Sn2TiTe6 (#162) by MS2 (remark: doubtful: it includes the strain energy of another functional's geometry) → energy of formation -0.29 eV per atom
SnPb3Se4 (#166) by CHGNet 0.3.0 (machine-learned potential) (remark: without LO-TO splitting) → top optical phonon 107 cm⁻¹
V2PdN (P63/mmc) by vdW-DF-cx → density of states within about 0.2 eV of the Fermi level 0.639 states/eV per atom
Sc2Mg2Si2O (#139) by SevenNet-l3i5 (machine-learned potential) → volume 18.1 Å³ per atom
AlLuIn2S6 (#146) by MACE-MPA-0+D3(BJ) (machine-learned potential) → volume 20.8 Å³ per atom
Si4C3Ge (#121), P = 5 GPa by HSE06 → lattice constant a 4.616 Å, lattice constant c 9.109 Å, density 3.782 g/cm³, mean distance to the nearest neighbour 1.945 Å, shortest distance from Ge to its first shell of neighbours 2.222 Å, longest distance from Ge to its first shell of neighbours 2.222 Å
zinc-blende BeSe (#216), P = 20 GPa by AFQMC → volume 14.3 Å³ per atom
TaLaSr2O6 (#148) by HSE06 → theoretical smallest direct gap 5.429 eV
RhCuW4Ta6 (#139) by PBEsol → energy of formation -0.10 eV per atom
NiCuV (#187) by PBEsol → density of states within about 0.2 eV of the Fermi level 0.864 states/eV per atom, mean Fermi velocity 3.008 10⁵ m/s
CdMg3Te4 (Pmm2) by r²SCAN → lattice constant a 4.596 Å, lattice constant b 9.177 Å, lattice constant c 6.476 Å, density 4.230 g/cm³, mean distance to the nearest neighbour 2.803 Å
rutile SnO2 (P42/mnm), +1.2% shear strain between [001] and [110] by HISS → theoretical smallest direct gap 4.387 eV, energy relative to the unstrained cell 0.592 meV/atom, shear stress 1.344 GPa [experimental value: unstrained SnO2 (tetragonal, P42/mnm): band gap 3.6 eV]
pyrite-type SiP2 (Pa-3) by PBEsol → electron-phonon coupling constant λ 0.176, electrons' mean free path at 300 K 20.86 nm
BiTlMgCl6 (#149), +2.4% equibiaxial strain in (11-20) by LDA → mean electronic relative permittivity 3.495, long-wavelength refractive index (mean over directions) 1.869
ScHfZr2 (Cmmm) by PBEsol → lowest optical phonon at the zone centre (negative if imaginary) 50.92 cm⁻¹, electron-phonon coupling constant λ 1.137, electrons' mean free path at 300 K 1.933 nm
Ga2AlP2Bi (I-4m2) by r²SCAN0 → theoretical smallest direct gap 1.391 eV
Cr2NbSi (#40) by PBEsol → elastic Debye temperature 588.5 K
IrKCs2Br6 (#225) by LAK → volume 35.4 Å³ per atom
InZn2NO2 (#36) by r²SCAN → volume 13.0 Å³ per atom
CuAgSr2 (#160) by PBEsol → resistivity at 300 K 12.5 μΩ cm
CrP (#63) by r²SCAN → energy of formation -0.15 eV per atom [experimental value: CrP (Pnma): formation enthalpy -106.7 kJ/mol, or -0.5529 eV/atom (298 K, relative to red phosphorus)]
Nb3AgO8 (#15) by HSE06 → mean distance from the Ag site to its 6 nearest neighbours 2.482 Å
WV2TaC4 (R3m) by PBEsol → energy of formation -0.37 eV per atom
Sc2Si (#194) by r²SCAN → energy of formation -0.61 eV per atom